DFT results

r2SCAN+rVV10 run on rhombohedral ordered Cd₀.₂Hg₀.₄Zn₀.₄Se (R3m, #160) finished: computed min. direct gap = 0.275 eV
DFT-r2SCAN run on orthorhombic Nb₂WGe₆ (C222, #21) finished: ρ = 9.414 g/cm3, average nearest-neighbor distance = 2.641 Å, a = 4.922 Å, b-axis lattice constant = 8.592 Å, unit-cell parameter c = 6.718 Å, average bond length from Ge to its 14 closest atoms = 2.933 Å